Formula; Symmetry; Functional; Remark; Maximum zone-center phonon frequency (no LO-TO splitting) [cm-1]
CrWPt6; No. 187; PBEsol; without LO-TO splitting; 196
RbMnC3N3; No. 225; SevenNet-0 (machine-learned potential); without LO-TO splitting; 1987
YRu; No. 194; PET-OMat-S (machine-learned potential); without LO-TO splitting; 302
PbCd4S5; I4/mmm; PET-MAD-S 1.6 (machine-learned potential); without LO-TO splitting; 286
LuCo2Ni; P4/mmm; PET-OMat-S (machine-learned potential); without LO-TO splitting; 219
CsGeS3; No. 2; PET-OMat-S (machine-learned potential); without LO-TO splitting; 400
NdCuSn3; No. 107; MACE-MPA-0 (machine-learned potential); "not the ground state; without LO-TO splitting"; 193
NbZn2Co; No. 123; r2SCAN; without LO-TO splitting; 290
Fe2Co5; No. 71; EAM (force field); without LO-TO splitting; 299
Nb2AlMo; No. 225; PBEsol; without LO-TO splitting; 322
V3GaC; Pm-3m; HSE06; "doubtful; without LO-TO splitting"; 644
RuWO4; No. 109; SevenNet-0 (machine-learned potential); without LO-TO splitting; 674